Simulation summary

| Crystal | Case | Theory | Remark | Result |
|---|---|---|---|---|
| amorphous Ga-Zn oxide (Ga:Zn = 1:5) | O atom (neighbours Zn at 1.88 Å (which has 3 O), Zn at 1.96 Å (4 O), Zn at 2.00 Å (4 O), Zn at 2.08 Å (4 O)), defect-free, quenched sample 4 | DFT (r2SCAN) | not checked against measurements; a learned potential made the glass | initial-state O 1s binding-energy shift (relative to its element's mean in the defect-free film) 0.29 eV |
| amorphous In-Ga oxide (In:Ga = 2:1) | O atom (bonded to 2 In and 2 Ga; 2.58 Å from the defect) at an O vacancy (charge +2; the missing O was bonded to 2 In and 1 Ga; nearest metals Ga at 2.6 Å, In at 2.6 Å, In at 2.8 Å, In at 3.2 Å and In at 3.4 Å) | DFT (r2SCAN) | not checked against measurements; a learned potential made the glass; includes a lasting rearrangement of the glass; without the cell's charged background, about 0.2 eV higher per unit of positive charge; with the core hole its sign may differ | initial-state O 1s binding-energy shift (relative to its element's mean in the defect-free film) 0.79 eV; initial-state O 1s binding-energy shift (relative to the same atom without the defect) 0.27 eV |
| amorphous In-Ga-Zn oxide (In:Ga:Zn = 2:3:1) | O atom (bonded to 3 Ga; 2.85 Å from the defect) at an O vacancy (charge +2; the missing O was bonded to 1 In and 2 Ga; nearest metals Ga at 2.4 Å, In at 2.5 Å, Ga at 3.4 Å, In at 3.4 Å and Ga at 3.4 Å) | DFT (r2SCAN) | not checked against measurements; a learned potential made the glass; includes a lasting rearrangement of the glass; without the cell's charged background, about 0.2 eV higher per unit of positive charge; with the core hole its sign may differ | initial-state O 1s binding-energy shift (relative to its element's mean in the defect-free film) 0.07 eV; initial-state O 1s binding-energy shift (relative to the same atom without the defect) 0.23 eV |
| a-InGaZnO4 (cooling rate 3 K/ps) | O atom (bonded to 1 In and 3 Zn; 2.54 Å from the defect) at an O vacancy holding two H (charge 0; as two H on metals; the missing O was bonded to 2 In and 2 Zn; nearest metals In at 2.0 Å, Zn at 2.0 Å, Zn at 2.2 Å, In at 2.7 Å and Ga at 3.3 Å) | DFT (r2SCAN) | not checked against measurements; a learned potential made the glass; with the core hole its sign may differ | initial-state O 1s binding-energy shift (relative to its element's mean in the defect-free film) -0.03 eV; initial-state O 1s binding-energy shift (relative to the same atom without the defect) 0.31 eV |
| amorphous In-Zn-O with In:Zn = 1:5 | O atom (bonded to 4 Zn; 1.80 Å from the defect) at interstitial H (charge -1; as a hydroxyl; nearest metals Zn at 2.5 Å, Zn at 2.5 Å, Zn at 2.6 Å, Zn at 2.7 Å and In at 2.9 Å) | DFT (r2SCAN) | not checked against measurements; a learned potential made the glass; it may ionize in a larger cell; metals trap two of the electrons, and in HSE06 such forms are almost never as stable as charge +1; includes a lasting rearrangement of the glass; without the cell's charged background, about 0.2 eV higher per unit of positive charge; with the core hole its sign may differ | initial-state O 1s binding-energy shift (relative to its element's mean in the defect-free film) 0.13 eV; initial-state O 1s binding-energy shift (relative to the same atom without the defect) 0.13 eV |
| amorphous In-Ga-Zn oxide (In:Ga:Zn = 3:1:1) | O atom (bonded to 3 In and 1 Zn; 2.79 Å from the defect) at an O vacancy with one H 2.9 Å away (charge -1; as H on metal; the missing O was bonded to 2 In, 1 Ga and 1 Zn; the metals nearest to the vacant site are In at 1.4 Å, Ga at 1.7 Å, In at 2.5 Å, Zn at 2.5 Å and In at 3.6 Å) | DFT (r2SCAN) | not checked against measurements; a learned potential made the glass; metals trap two of the electrons, and in HSE06 such forms are almost never as stable as charge +1; without the cell's charged background, about 0.2 eV higher per unit of positive charge; with the core hole its sign may differ | initial-state O 1s binding-energy shift (relative to its element's mean in the defect-free film) -0.06 eV; initial-state O 1s binding-energy shift (relative to the same atom without the defect) -0.20 eV |
| amorphous In-Ga-Zn oxide (In:Ga:Zn = 1:2:1) | O atom (bonded to 1 In, 1 Ga and 1 Zn; 3.03 Å from the defect) at an O vacancy (charge +2; the missing O was bonded to 1 In and 2 Ga; nearest metals In at 2.4 Å, Ga at 2.4 Å, Zn at 2.7 Å, Zn at 2.8 Å and Zn at 3.0 Å) | DFT (r2SCAN) | not checked against measurements; a learned potential made the glass; without the cell's charged background, about 0.2 eV higher per unit of positive charge; with the core hole its sign may differ | initial-state O 1s binding-energy shift (relative to its element's mean in the defect-free film) -0.41 eV; initial-state O 1s binding-energy shift (relative to the same atom without the defect) -0.10 eV |
| In-Ga-Zn oxide (amorphous, 1:4:1 metal atomic ratio) | O atom (bonded to 1 In and 3 Ga; to 1 In and 2 Ga without the defect; 2.41 Å from the defect) at interstitial H (charge -1; as H on metal; nearest metals Ga at 1.6 Å, Ga at 1.6 Å, Ga at 2.5 Å, Ga at 3.1 Å and Ga at 3.3 Å) | DFT (r2SCAN) | not checked against measurements; a learned potential made the glass; usually not the lowest form at this charge; includes a lasting rearrangement of the glass; without the cell's charged background, about 0.2 eV higher per unit of positive charge; with the core hole its sign may differ | initial-state O 1s binding-energy shift (relative to its element's mean in the defect-free film) -0.21 eV; initial-state O 1s binding-energy shift (relative to the same atom without the defect) -0.27 eV |
| amorphous In-Ga-Zn oxide (In:Ga:Zn = 5:1:3) | O atom (bonded to 1 In, 1 Ga and 1 Zn; 3.28 Å from the defect) at an O vacancy holding one H (charge -1; as H on metal; the missing O was bonded to 2 In, 1 Ga and 1 Zn; nearest metals Ga at 1.8 Å, In at 2.1 Å, In at 2.2 Å, Zn at 2.2 Å and In at 3.5 Å) | DFT (r2SCAN) | not checked against measurements; a learned potential made the glass; it may ionize in a larger cell; metals trap two of the electrons, and in HSE06 such forms are almost never as stable as charge +1; without the cell's charged background, about 0.2 eV higher per unit of positive charge; with the core hole its sign may differ | initial-state O 1s binding-energy shift (relative to its element's mean in the defect-free film) -0.19 eV; initial-state O 1s binding-energy shift (relative to the same atom without the defect) -0.20 eV |
| amorphous Ga-Zn-O with Ga:Zn = 2:1 | O atom (bonded to 2 Ga and 1 Zn; 3.17 Å from the defect) at an O vacancy (charge 0; the missing O was bonded to 2 Ga and 1 Zn; nearest metals Ga at 1.4 Å, Zn at 1.7 Å, Ga at 1.8 Å, Zn at 3.3 Å and Ga at 3.5 Å) | DFT (r2SCAN) | not checked against measurements; a learned potential made the glass; with the core hole its sign may differ | initial-state O 1s binding-energy shift (relative to its element's mean in the defect-free film) -0.11 eV; initial-state O 1s binding-energy shift (relative to the same atom without the defect) 0.14 eV |
| In-Ga-Zn oxide (amorphous, 5:1:6 metal atomic ratio) | O atom (bonded to 3 In; 2.94 Å from the defect) at an O vacancy holding one H (charge +1; as H on metal; the missing O was bonded to 3 In and 1 Ga; nearest metals Ga at 1.7 Å, In at 2.4 Å, In at 2.4 Å, In at 2.8 Å and Zn at 3.5 Å) | DFT (r2SCAN) | not checked against measurements; a learned potential made the glass; without the cell's charged background, about 0.2 eV higher per unit of positive charge; with the core hole its sign may differ | initial-state O 1s binding-energy shift (relative to its element's mean in the defect-free film) -0.41 eV; initial-state O 1s binding-energy shift (relative to the same atom without the defect) 0.24 eV |
| In-Ga-Zn oxide (amorphous, 2:1:2 metal atomic ratio) | O atom (bonded to 3 In and 1 Zn; 3.44 Å from the defect) at interstitial H (charge -1; as a hydroxyl; nearest metals Zn at 2.5 Å, In at 2.7 Å, In at 2.8 Å, In at 3.0 Å and Zn at 3.1 Å) | DFT (r2SCAN) | not checked against measurements; a learned potential made the glass; metals trap two of the electrons, and in HSE06 such forms are almost never as stable as charge +1; includes a lasting rearrangement of the glass; without the cell's charged background, about 0.2 eV higher per unit of positive charge; with the core hole its sign may differ | initial-state O 1s binding-energy shift (relative to its element's mean in the defect-free film) -0.20 eV; initial-state O 1s binding-energy shift (relative to the same atom without the defect) -0.43 eV |
| amorphous In-Ga-O with In:Ga = 1:2 | O atom (neighbours Ga at 1.78 Å (which has 4 O), Ga at 1.84 Å (4 O), In at 2.25 Å (6 O); 3.31 Å from the defect) at an O vacancy holding one H (charge -1; as H on metal; the missing O was bonded to 3 Ga; nearest metals Ga at 2.0 Å, Ga at 2.0 Å, Ga at 2.6 Å, In at 3.2 Å and Ga at 3.3 Å) | DFT (r2SCAN) | not checked against measurements; a learned potential made the glass; metals trap two of the electrons, and in HSE06 such forms are almost never as stable as charge +1; without the cell's charged background, about 0.2 eV higher per unit of positive charge; with the core hole its sign may differ | initial-state O 1s binding-energy shift (relative to its element's mean in the defect-free film) 0.04 eV; initial-state O 1s binding-energy shift (relative to the same atom without the defect) -0.41 eV |
| In-Ga-Zn oxide (amorphous, 1:1:4 metal atomic ratio) | O atom (bonded to 1 In and 3 Zn; 3.00 Å from the defect) at an O vacancy with one H 3.8 Å away (charge -1; as H on metal; the missing O was bonded to 1 In, 1 Ga and 2 Zn; the metals nearest to the vacant site are Zn at 1.6 Å, In at 1.6 Å, Zn at 2.1 Å, Zn at 2.4 Å and Ga at 2.9 Å) | DFT (r2SCAN) | not checked against measurements; a learned potential made the glass; it may ionize in a larger cell; metals trap two of the electrons, and in HSE06 such forms are almost never as stable as charge +1; without the cell's charged background, about 0.2 eV higher per unit of positive charge; with the core hole its sign may differ | initial-state O 1s binding-energy shift (relative to its element's mean in the defect-free film) -0.29 eV; initial-state O 1s binding-energy shift (relative to the same atom without the defect) -0.19 eV |
| amorphous In-Zn-O with In:Zn = 2:1 | O atom (bonded to 4 In; 3.76 Å from the defect) at an O vacancy (charge 0; the missing O was bonded to 3 In; nearest metals In at 1.9 Å, In at 2.0 Å, In at 2.5 Å, Zn at 3.0 Å and Zn at 3.1 Å) | DFT (r2SCAN) | not checked against measurements; a learned potential made the glass; with the core hole its sign may differ | initial-state O 1s binding-energy shift (relative to its element's mean in the defect-free film) -0.03 eV; initial-state O 1s binding-energy shift (relative to the same atom without the defect) -0.12 eV |
| amorphous In-Zn-O with In:Zn = 1:2 | O atom (bonded to 1 In and 2 Zn; 2.64 Å from the defect) at an O vacancy with two H 4.3 Å away (charge 0; as two H on metals; the missing O was bonded to 4 In; the metals nearest to the vacant site are In at 2.2 Å, In at 2.7 Å, In at 2.7 Å, In at 2.9 Å and Zn at 3.0 Å) | DFT (r2SCAN) | not checked against measurements; a learned potential made the glass; includes a lasting rearrangement of the glass; with the core hole its sign may differ | initial-state O 1s binding-energy shift (relative to its element's mean in the defect-free film) 0.14 eV; initial-state O 1s binding-energy shift (relative to the same atom without the defect) -0.06 eV |
| amorphous In-Zn-O with In:Zn = 1:3 | O atom (bonded to 1 In and 3 Zn; 3.39 Å from the defect) at interstitial H (charge +1; as a hydroxyl; nearest metals Zn at 2.3 Å, Zn at 2.4 Å, In at 2.7 Å, Zn at 2.9 Å and Zn at 3.2 Å) | DFT (r2SCAN) | not checked against measurements; a learned potential made the glass; includes a lasting rearrangement of the glass; without the cell's charged background, about 0.2 eV higher per unit of positive charge; with the core hole its sign may differ | initial-state O 1s binding-energy shift (relative to its element's mean in the defect-free film) 0.14 eV; initial-state O 1s binding-energy shift (relative to the same atom without the defect) -0.07 eV |
| amorphous Ga-Zn oxide (Ga:Zn = 1:2) | O atom (bonded to 2 Ga and 1 Zn; 3.59 Å from the defect) at an O vacancy (charge 0; the missing O was bonded to 2 Ga and 2 Zn; nearest metals Ga at 1.5 Å, Zn at 1.5 Å, Ga at 1.9 Å, Zn at 2.9 Å and Ga at 3.5 Å) | DFT (r2SCAN) | not checked against measurements; a learned potential made the glass; with the core hole its sign may differ | initial-state O 1s binding-energy shift (relative to its element's mean in the defect-free film) -0.02 eV; initial-state O 1s binding-energy shift (relative to the same atom without the defect) 0.04 eV |
| In-Ga-Zn oxide (amorphous, 2:1:1 metal atomic ratio) | O atom (bonded to 2 In, 1 Ga and 1 Zn; 3.01 Å from the defect) at an O vacancy with one H 3.1 Å away (charge -1; as H on metal; the missing O was bonded to 1 Ga and 2 Zn; the metals nearest to the vacant site are Zn at 1.6 Å, Ga at 1.6 Å, Zn at 2.2 Å, Zn at 2.6 Å and In at 3.3 Å) | DFT (r2SCAN) | not checked against measurements; a learned potential made the glass; the structure isn't a minimum in HSE06; it may ionize in a larger cell; metals trap two of the electrons, and in HSE06 such forms are almost never as stable as charge +1; without the cell's charged background, about 0.2 eV higher per unit of positive charge; with the core hole its sign may differ | initial-state O 1s binding-energy shift (relative to its element's mean in the defect-free film) -0.10 eV; initial-state O 1s binding-energy shift (relative to the same atom without the defect) -0.01 eV |
| amorphous Ga2O3 | O atom (bonded to 3 Ga; 3.52 Å from the defect) at interstitial H (charge -1; as a hydroxyl; nearest metals Ga at 2.4 Å, Ga at 2.4 Å, Ga at 2.6 Å, Ga at 2.6 Å and Ga at 2.6 Å) | DFT (r2SCAN) | not checked against measurements; a learned potential made the glass; metals trap two of the electrons; includes a lasting rearrangement of the glass; without the cell's charged background, about 0.2 eV higher per unit of positive charge; with the core hole its sign may differ | initial-state O 1s binding-energy shift (relative to its element's mean in the defect-free film) 0.26 eV; initial-state O 1s binding-energy shift (relative to the same atom without the defect) -0.20 eV |
| In-Ga-Zn oxide (amorphous, 3:2:1 metal atomic ratio) | O atom (bonded to 2 In, 1 Ga and 1 Zn; 3.18 Å from the defect) at an O vacancy holding one H (charge +1; as H on metal; the missing O was bonded to 1 In, 2 Ga and 1 Zn; nearest metals Ga at 1.9 Å, In at 2.4 Å, Zn at 2.5 Å, Ga at 2.6 Å and Ga at 3.5 Å) | DFT (r2SCAN) | not checked against measurements; a learned potential made the glass; without the cell's charged background, about 0.2 eV higher per unit of positive charge; with the core hole its sign may differ | initial-state O 1s binding-energy shift (relative to its element's mean in the defect-free film) -0.01 eV; initial-state O 1s binding-energy shift (relative to the same atom without the defect) 0.07 eV |
| amorphous Ga-Zn-O with Ga:Zn = 1:1 | O atom (bonded to 2 Ga and 1 Zn; 3.21 Å from the defect) at interstitial H (charge -1; as a hydroxyl; nearest metals Ga at 2.4 Å, Ga at 2.6 Å, Zn at 2.7 Å, Ga at 2.8 Å and Ga at 2.8 Å) | DFT (r2SCAN) | not checked against measurements; a learned potential made the glass; metals trap two of the electrons; without the cell's charged background, about 0.2 eV higher per unit of positive charge; with the core hole its sign may differ | initial-state O 1s binding-energy shift (relative to its element's mean in the defect-free film) 0.03 eV; initial-state O 1s binding-energy shift (relative to the same atom without the defect) 0.01 eV |
| amorphous In-Ga-O with In:Ga = 1:5 | O atom (bonded to 3 Ga; 2.96 Å from the defect) at an O vacancy holding one H (charge -1; as H on metal; the missing O was bonded to 1 In and 2 Ga; nearest metals Ga at 1.7 Å, In at 1.9 Å, Ga at 2.1 Å, Ga at 3.1 Å and Ga at 3.6 Å) | DFT (r2SCAN) | not checked against measurements; a learned potential made the glass; metals trap two of the electrons, and in HSE06 such forms are almost never as stable as charge +1; without the cell's charged background, about 0.2 eV higher per unit of positive charge; with the core hole its sign may differ | initial-state O 1s binding-energy shift (relative to its element's mean in the defect-free film) 0.41 eV; initial-state O 1s binding-energy shift (relative to the same atom without the defect) -0.11 eV |
| amorphous In-Ga-Zn oxide (In:Ga:Zn = 4:1:1) | O atom (bonded to 1 In, 1 Ga and 2 Zn; 2.53 Å from the defect) at interstitial H (charge -1; as H on metal; nearest metals Ga at 1.6 Å, Zn at 1.8 Å, In at 2.5 Å, Zn at 2.7 Å and Ga at 3.1 Å) | DFT (r2SCAN) | not checked against measurements; a learned potential made the glass; usually not the lowest form at this charge; includes a lasting rearrangement of the glass; without the cell's charged background, about 0.2 eV higher per unit of positive charge; with the core hole its sign may differ | initial-state O 1s binding-energy shift (relative to its element's mean in the defect-free film) -0.14 eV; initial-state O 1s binding-energy shift (relative to the same atom without the defect) -0.06 eV |
| amorphous In-Zn oxide (In:Zn = 1:1) | O atom (bonded to 3 In and 1 Zn; 3.72 Å from the defect) at interstitial H (charge -1; as H on metal; nearest metals Zn at 1.7 Å, Zn at 1.7 Å, Zn at 2.1 Å, In at 3.4 Å and Zn at 3.5 Å) | DFT (r2SCAN) | not checked against measurements; a learned potential made the glass; usually not the lowest form at this charge; includes a lasting rearrangement of the glass; without the cell's charged background, about 0.2 eV higher per unit of positive charge; with the core hole its sign may differ | initial-state O 1s binding-energy shift (relative to its element's mean in the defect-free film) -0.31 eV; initial-state O 1s binding-energy shift (relative to the same atom without the defect) 0.06 eV |
| amorphous In-Ga-O with In:Ga = 1:1 | O atom (bonded to 3 In; 2.80 Å from the defect) at an O vacancy (charge +2; the missing O was bonded to 1 In and 2 Ga; nearest metals In at 2.4 Å, Ga at 2.9 Å, In at 3.3 Å, Ga at 3.4 Å and Ga at 3.5 Å) | DFT (r2SCAN) | not checked against measurements; a learned potential made the glass; includes a lasting rearrangement of the glass; without the cell's charged background, about 0.2 eV higher per unit of positive charge; with the core hole its sign may differ | initial-state O 1s binding-energy shift (relative to its element's mean in the defect-free film) -0.15 eV; initial-state O 1s binding-energy shift (relative to the same atom without the defect) 0.24 eV |
| In-Ga-Zn oxide (amorphous, 1:3:6 metal atomic ratio) | O atom (bonded to 2 Ga and 1 Zn; 3.42 Å from the defect) at interstitial H (charge +1; as a hydroxyl; nearest metals Zn at 2.3 Å, Zn at 2.4 Å, Zn at 2.8 Å, Zn at 2.9 Å and In at 2.9 Å) | DFT (r2SCAN) | not checked against measurements; a learned potential made the glass; without the cell's charged background, about 0.2 eV higher per unit of positive charge; with the core hole its sign may differ | initial-state O 1s binding-energy shift (relative to its element's mean in the defect-free film) 0.36 eV; initial-state O 1s binding-energy shift (relative to the same atom without the defect) 0.13 eV |
| amorphous Ga-Zn oxide (Ga:Zn = 5:1) | O atom (bonded to 3 Ga; 3.51 Å from the defect) at interstitial H (charge -1; as a hydroxyl; nearest metals Ga at 2.5 Å, Zn at 2.5 Å, Ga at 2.6 Å, Ga at 2.7 Å and Ga at 2.9 Å) | DFT (r2SCAN) | not checked against measurements; a learned potential made the glass; metals trap two of the electrons; without the cell's charged background, about 0.2 eV higher per unit of positive charge; with the core hole its sign may differ | initial-state O 1s binding-energy shift (relative to its element's mean in the defect-free film) 0.03 eV; initial-state O 1s binding-energy shift (relative to the same atom without the defect) -0.17 eV |
| amorphous In-Ga-O with In:Ga = 3:1 | O atom (bonded to 3 In and 1 Ga; 2.66 Å from the defect) at an O vacancy holding two H (charge 0; as two H on metals; the missing O was bonded to 2 In and 2 Ga; nearest metals Ga at 1.8 Å, In at 2.3 Å, Ga at 2.5 Å, In at 2.6 Å and Ga at 3.5 Å) | DFT (r2SCAN) | not checked against measurements; a learned potential made the glass; with the core hole its sign may differ | initial-state O 1s binding-energy shift (relative to its element's mean in the defect-free film) 0.00 eV; initial-state O 1s binding-energy shift (relative to the same atom without the defect) 0.03 eV |
| amorphous In-Zn-O with In:Zn = 5:1 | O atom (bonded to 2 In and 2 Zn; 3.09 Å from the defect) at an O vacancy holding two H (charge +2; as one H on metal and a hydroxyl; the missing O was bonded to 2 In and 1 Zn; nearest metals Zn at 1.8 Å, In at 2.2 Å, In at 2.5 Å, In at 3.4 Å and In at 3.4 Å) | DFT (r2SCAN) | not checked against measurements; a learned potential made the glass; without the cell's charged background, about 0.2 eV higher per unit of positive charge; with the core hole its sign may differ | initial-state O 1s binding-energy shift (relative to its element's mean in the defect-free film) 0.23 eV; initial-state O 1s binding-energy shift (relative to the same atom without the defect) 0.11 eV |
| In-Ga-Zn oxide (amorphous, 2:1:3 metal atomic ratio) | O atom (of a hydroxyl; neighbours Zn at 1.99 Å (which has 4 O), Zn at 2.02 Å (4 O), Zn at 2.02 Å (3 O); H at 1.001 Å; 1.0 Å from the defect) at interstitial H (charge -1; as a hydroxyl; nearest metals Zn at 2.1 Å, Zn at 2.3 Å, Zn at 2.4 Å, In at 2.5 Å and In at 2.7 Å) | DFT (r2SCAN) | not checked against measurements; a learned potential made the glass; the structure isn't a minimum in HSE06; metals trap two of the electrons, and in HSE06 such forms are almost never as stable as charge +1; includes a lasting rearrangement of the glass; without the cell's charged background, about 0.2 eV higher per unit of positive charge; with the core hole its sign may differ | initial-state O 1s binding-energy shift (relative to its element's mean in the defect-free film) 0.48 eV; initial-state O 1s binding-energy shift (relative to the same atom without the defect) 0.99 eV |
| amorphous In-Ga-Zn oxide (In:Ga:Zn = 10:1:1) | O atom (bonded to 2 In and 1 Ga; 2.75 Å from the defect) at interstitial H (charge +1; as a hydroxyl; nearest metals Zn at 2.5 Å, In at 2.7 Å, In at 2.8 Å, In at 2.8 Å and In at 3.4 Å) | DFT (r2SCAN) | not checked against measurements; a learned potential made the glass; without the cell's charged background, about 0.2 eV higher per unit of positive charge; with the core hole its sign may differ | initial-state O 1s binding-energy shift (relative to its element's mean in the defect-free film) 0.06 eV; initial-state O 1s binding-energy shift (relative to the same atom without the defect) 0.08 eV |